Sc2SnTe4 (space group C2/m) by r²SCAN -> atomic volume 32.5 Å3/atom
Rb2InGe4As7 (space group Cm) by r2SCAN+rVV10 -> calculated density 4.73 g/cm^3, formation energy ΔEcp relative to the most competing phases 38 meV/atom, E_coh per atom 3.26 eV/atom
Li2Cu5Zn5 (space group C2/m) by phonons alone in r2SCAN, at 300 K -> electronic mean free path ℓ at T = 300 K calculated with r²SCAN 15.9 nm
NaTaSiO5 (space group C2/c) by HSE -> calculated minimum vertical gap between the valence and conduction bands 5.50 eV
Pr3Bi2Te (space group C2/c) by r2SCAN+rVV10 -> ΔHf -1.41 eV/atom
LiAg6Cd (space group C2/m) by r²SCAN -> calculated VBM–CBM gap 0.00 eV
luzonite-type Ga3AlAs4 by r2SCAN+rVV10 -> K0 76 GPa
MgHfO3 (space group R3c) by HSE -> phonon thermal conductivity κph at 300 K in the best heat-conducting direction, calculated with HSE06 13.19 W/(m·K)
CsGaS2-mC16 (space group C2/c) by Boltzmann equation in r2SCAN -> relative coherence contribution to the lattice thermal conductivity at 300 K (BTE, r2SCAN) 6.47 %, ratio of largest to smallest principal lattice thermal conductivity at 300 K from the phonon Boltzmann equation at the r²SCAN level 7.65, minimum over directions of the r2SCAN lattice thermal conductivity (LTC) at 300 K 0.465 W/(m·K), r2SCAN Boltzmann-equation mean phonon linewidth relative to frequency at 300 K 4.63 %, isotropic average of the lattice thermal conductivity tensor at 300 K (Boltzmann transport, r2SCAN meta-GGA) 1.50 W/(m·K)
In2Ga3As3S3 (space group P31m), temperature: 900, bands: hse06, carriers: electrons, doping: 19 by strained cells' stresses (r2SCAN) -> longitudinal modulus CL as entered in AMSET 80 GPa
B2 ScCd (space group Pm-3m) by r²SCAN -> phonon-limited resistivity at 300 K along the most conductive direction (r2SCAN) 18.29 uOhm cm
NaAsS2 (space group P2_1/c) by r2SCAN+rVV10 -> calculated density 2.96 g/cm^3, formation energy ΔEcp relative to the most competing phases -43 meV/atom, E_coh per atom 3.30 eV/atom [expt.: density = 2.86 g/cm³ (monoclinic, directly measured density)]